Simulation summary

With r2SCAN on HSE06 geometries, we obtain for the H(i)–Ge(La) center in hexagonal La2O3 (P-3m1) (charge +1, spin 1/2, about Cs symmetry, nucleus: La with 7 O at 2.34 to 2.66 Å, 3.45 Å from the atom with the most spin) (remark: this charge is never the stable one) a spin density integrated over the atom's Voronoi cell of 0.005 electrons. Calculations on orthorhombic Al6Re (Cmcm) (0.2 atomic percent excess rhenium) with r2SCAN + transition-state theory with r2SCAN vibrations (remark: this method missed its lab check on diffusion in compounds; a lower path may exist) yield an Arrhenius activation energy of the b-axis mass-transport diffusion coefficient of complete formula units (not a tracer coefficient) at 300 °C of 2.52 eV, a common logarithm of the b-axis net-transport diffusivity (not the tracer value) of whole formula units in cm²/s at 100 °C of -35.6, a common logarithm of the b-axis net-transport diffusivity (not the tracer value) of whole formula units in cm²/s at 300 °C of -23.7, a common logarithm of the b-axis net-transport diffusivity (not the tracer value) of whole formula units in cm²/s at 400 °C of -20.4, a D0 for net transport of whole formula units (not tracer), ∥ b of 0.03 cm²/s and a pressure-derived activation volume Va of the formula-unit mass-transport diffusivity (non-tracer), along [010] of -0.22 atomic volumes. With r2SCAN, we obtain for an O atom (bonded to 1 Ga and 3 Zn; 3.16 Å from the defect) at an O vacancy (charge +2; the missing O was bonded to 1 Ga and 2 Zn; nearest metals Zn at 2.3 Å, Zn at 2.6 Å, Ga at 2.9 Å, Zn at 3.1 Å and Zn at 3.1 Å) in a-GaZnO (Ga:Zn = 1:2) (remark: such values missed their lab check; a learned potential made the glass) an oxygen-17 quadrupolar coupling C_Q of -3.35 MHz and a η (EFG) of 0.63. With RPBE on rescaled r2SCAN geometries, we obtain for brittle cleavage parallel to the (100) crystallographic plane of cubic FeAl (Pm-3m) (cut between planes 1.42 Å apart, Fe-terminated on one side and Al-terminated on the other, reconstructed in a 5.68 × 5.68 Å cell) (remark: not checked against measurements) a Griffith work of fracture after relaxation (both fracture surfaces together, lowest-energy structure identified by r2SCAN) of 4.79 J m⁻². Calculations on Zn migration by the vacancy mechanism in ZrB2 (P6/mmm) (on Zr's site, paired with a vacancy of Zr) with optB86b-vdW on r2SCAN geometries (remark: the same calculation in r2SCAN missed its lab check; may not be converged with the cell's size) yield a Q at fixed vacancy concentration of 4.58 eV. With G0W0@ωB97X-D3(BJ)//ωB97X-D3(BJ), we obtain for gaseous EtSH (name: ethanethiol) an IE of occupied level 7, numbered from the top with degenerate levels merged of 16.3 eV. Calculations on the aqueous oxidation of the Si-Si bond of Si(OH)-Si at a corner of a ten-atom cage cut from silicon and capped with H, as on a (111) face (a cluster model of silicon) by H2O2 with HCl (3 further explicit waters, etchant at 1 mol/L, its parts already together, multistep oxidation) with ωB97M-V/SMD//B3LYP-D4 (remark: this method missed its lab check) yield a gas-phase electronic contribution to the activation free energy at 25 °C of 68.4 kJ mol⁻¹, a contribution of implicit solvation to the free energy of activation at 25 °C of -12.1 kJ mol⁻¹, a ΔZPE‡ at 25 °C of -1.3 kJ mol⁻¹, a thermal enthalpy term ΔH‡_therm of the Gibbs energy of activation at 25 °C of -1.3 kJ mol⁻¹ and a −TΔS‡ at 25 °C of 59.3 kJ mol⁻¹. With HISS, we obtain for O vacancy with added S near the amorphous HfO2/amorphous In2O3 interface (2.4 Å into the a-In2O3 from interface 1) (remark: one site in one model; a metastable level in HSE06; the passivant doesn't stay bonded at the defect; includes a wider rearrangement of the stack; the same calculation in HSE06 missed its lab check) a +5/+4 trap level above the valence band edge of amorphous In2O3 of 1.78 eV.